{"formula": "BaAgZr2F11", "sg": "I41/a", "xc": "r2SCAN meta-GGA", "in-plane (ab) electron effective mass [m0]": 31}
{"formula": "C4H6O2S2", "sg": "P-1", "xc": "r2SCAN+rVV10", "3p-projected electron count per S site in the occupied bands": 4.0, "barycentre of the filled part of the S 3p band referenced to the valence band edge E_v [eV]": -3.01}
{"formula": "ZnIn2SnAs4", "sg": "I-42m", "xc": "r2SCAN+rVV10 shifted to the HSE06 gap", "ordinary index n_o at 589 nm (E ⊥ c)": 4.09, "n (E ∥ c, λ = 589 nm)": 4.07}
{"formula": "NaSeO2", "sg": "P2/c", "xc": "r2SCAN+rVV10", "electron band mass [m0]": 1.00}